First-principles data

| compound | space group | case | functional | remark | result |
|---|---|---|---|---|---|
| fcc Al(110)/cubic PtSn$_{2}$(110) stack | - | - | r2SCAN+rVV10 | - | work of separation 1.47 J/m²; shortest distance across 2.52 Å; contact potential -0.337 eV |
| rock salt-type NaCl(110) covered by Cd(0001) | - | - | r2SCAN+rVV10 | this method failed a lab check: a work of adhesion's change between two substrates | work of separation 0.320 J/m²; work of adhesion (at most twice the metal's surface energy) 0.324 J/m²; contact angle 107 degrees |
| P42/mnm CrO2(100) on Fm-3m Al(100) | - | - | r2SCAN+rVV10 | - | work of separation 3.94 J/m²; shortest distance across 1.72 Å; contact potential 2.07 eV |
| orthorhombic PtO$_{2}$(110)/cubic Si(100) stack, fit 3 | - | - | r2SCAN+rVV10 | - | work of separation 4.00 J/m²; shortest distance across 1.62 Å; interface dipole 2.10 eV |
| ScHfZr | Cmcm, No. 63 | partner: GaN(10-10), face: (0 1 0) | r2SCAN+rVV10 with HSE06's edges | - | Schottky barrier for electrons against GaN(10−10) by r2SCAN+rVV10 with HSE06's edges 0.84 eV; Schottky barrier for holes against GaN(10−10) by r2SCAN+rVV10 with HSE06's edges 2.40 eV |
| stannite Cu$_{2}$CdGeTe$_{4}$(001)/rock-salt MgO(100) heterostructure | - | - | r2SCAN+rVV10 with HSE06 band edges | - | valence offset (film less substrate) 2.04 eV; conduction offset (film less substrate) -4.13 eV |
| rhombohedral TlErS$_{2}$(0001)/cubic Ge(100) stack | - | - | r2SCAN+rVV10 | - | work of separation 0.583 J/m²; shortest distance across 2.71 Å; interface dipole -0.945 eV |
| In$_{0.25}$Ga$_{0.75}$As$_{0.1875}$Sb$_{0.8125}$/GaSb, (001) orientation, at the in-plane lattice constant of GaSb | - | - | HSE06 + SOC | - | electron barrier from the first layer into the second 0.293 eV; hole barrier from the first layer into the second -0.0391 eV; calculated first layer's gap 0.335 eV; calculated second layer's gap 0.589 eV |